At the DFT (LDA) level, a (110) slab of Au4Ti (No. 87) (slab thickness = 9.1 Å) shows an electron work function of 5.33 eV.
According to DFT-PBEsol, GaVC2 (R3m) has a cell length a of 3.286 Å, a lattice parameter c of 15.51 Å, a ρ of 4.971 g/cm^3, a mean distance to the closest neighbouring atom of 1.905 Å and a minimum distance between any two atoms of 1.811 Å.
At the DFT-PBE level, the (11-20) surface of Al2PAs (R3m) (6.0 Å film) shows an IP of 5.44 eV.
According to DFT-PBE, Ba3Al3SiGe2 (R32) has a mean density of states in a window of roughly ±0.4 eV centred on EF of 0.528 states/eV per atom and an alloy formation enthalpy from the P-6m2 parent compounds BaAlGe and BaAlSi of -0.044 meV per atom.
At the MACE-MPA-0 (machine-learned potential) level, the (100) surface of MoCoNiSi6 (I4mm) (5.5 Å film) (remark: doubtful: the cell's symmetry or starting geometry may have kept it from a lower structure) shows a surface energy per unit area of 1.49 J/m2.
As measured, ZrS2 (P-3m1) has a density of 3.81 g/cm³. According to DFT-r2SCAN, ZrS2 (zirconium disulfide) (No. 62) has a ρ of 4.738 g/cm^3, a mean distance to the closest neighbouring atom of 2.658 Å, a cell length a of 6.834 Å, a b-axis lattice constant of 3.908 Å, a lattice parameter c of 8.155 Å and a mean separation ⟨d⟩ between sulfur and its 3 closest neighbors of 2.683 Å.
According to DFT-PBE, a (001) slab of ZnMg2 (No. 15) (slab thickness = 5.0 Å) has a surface energy per unit area of 0.59 J/m2.
According to DFT-PBEsol, a (311)-oriented film of Al (aluminum) (t ≈ 11 Å, outermost Al atoms replaced with Ag) has a calculated E_gap of 0.00 eV.
According to DFT-HSE06, the (100) surface of YScN2 (P4/nmm) (8.4 Å film) has a calculated minimum direct band gap of 0.775 eV.
According to DFT-PBEsol, the (010) surface of wolframite InTaO4 (P2/c) (11.6 Å film) has a surface energy per unit area of 0.86 J/m2.
According to DFT (LDA), Cl_S in Ga2SeS (No. 187) (1 in every 8 substituted) (remark: doubtful: the moment doesn't fit the electron count, so bands are partly filled on this k-mesh) has a net μ_spin per cell of 0.695 Bohr magnetons and a maximum local spin moment of 0.038 Bohr magnetons.
According to DFT-PBE, Mn_Ni in Ni2MgO4 (No. 88) (12.5% Mn-doped) has a mean density of states in a window of roughly ±0.4 eV centred on EF of 0.375 states/eV per atom, a spin polarization near the Fermi level of 86.25 %, a net μ_spin per cell of 10.99 Bohr magnetons and a maximum local spin moment of 2.745 Bohr magnetons.
At the DFT-PBE level, Al2GaInP3As (No. 25) shows a ρ of 3.699 g/cm^3, a mean distance to the closest neighbouring atom of 2.416 Å, a cell length a of 4.008 Å, a b-axis lattice constant of 8.030 Å, a lattice parameter c of 5.669 Å and a mean separation ⟨d⟩ between gallium and its 4 closest neighbors of 2.434 Å.
In experiments on AgSbTe2 (Fm-3m), the formation enthalpy is -44.5 kJ/mol (298 K, EMF). At the revPBE+D3(BJ) level, AgSbTe2 (silver antimony telluride) (No. 166) shows an E_form of -0.09 eV/atom.
According to DFT (LDA), a neutral Sb interstitial in InGaAlSb3 (Cm) (36-atom cell, from the pure elements) (remark: doubtful: it includes the strain energy of another functional's geometry) has a formation energy of 2.65 eV.
According to PBE+D3, a neutral Br-on-Se antisite in SbSeBr (Pnma) (24-atom cell, from the pure elements) (remark: doubtful: it includes the strain energy of another functional's geometry) has a formation energy of 0.37 eV.
At the MACE-MPA-0 (machine-learned potential) level, a (100) slab of Hf4N3 (No. 139) (slab thickness = 4.5 Å) shows a surface energy per unit area of 1.62 J/m2.
According to DFT (LDA), a (11-20) slab of NiPtRu2 (No. 156) (slab thickness = 8.1 Å) has a mean density of states in a window of roughly ±0.2 eV centred on EF of 1.499 states/eV per atom.
According to MACE-MPA-0 (machine-learned potential), InLiRbCsCl6 (No. 216) has a volume per atom of 28.3 Å³ per atom.
According to PBE+D3(BJ), Sb_Pt in PtSnS3Se (No. 156) (-0.8% biaxial strain in the (0001) plane (indexed on the ordered cell), 11.1% Sb doping) has a calculated widest DOS gap near the Fermi level EF of 0.568 eV and a calculated gap between the highest occupied and lowest unoccupied levels of 0.000 eV.
In the lab, AlN (P63mc) shows an ionisation energy of 9.5 eV (air-exposed epitaxial film, unchanged after sputter and anneal, synchrotron ARUPS). According to DFT-HSE06, a (110) slab of AlN (aluminum nitride) (No. 216) (slab thickness = 9.3 Å) has an IP of 6.55 eV.
According to DFT-PBEsol, the (100) surface of Pb3STe2 (I4/mmm) (11.1 Å film) has an E_vac − E_CBM of 4.43 eV.
According to DFT (LDA), FeNiSi4 (R-3m) (remark: without LO-TO splitting) has a highest Γ-point phonon frequency of 384 cm-1.
At the RPBE level, a (10-10)-oriented film of Bi2LaLi3 (t ≈ 12 Å, outermost Li atoms replaced with Ag) shows an electron work function of 4.04 eV.